crystal & symmetry & case & functional & result \\
\hline
Mo3S4Se2 & Cm & at 6 GPa & rev-vdW-DF2 & hole mass (harmonic mean over directions) 0.616 m_e \\
BaYFe2O5 & P4/mmm & - & r2SCAN meta-GGA & density of states within about 0.2 eV of the Fermi level 0.230 states/eV per atom; spin polarisation near the Fermi level -62.40 %; largest spin moment on one atom 3.857 μB \\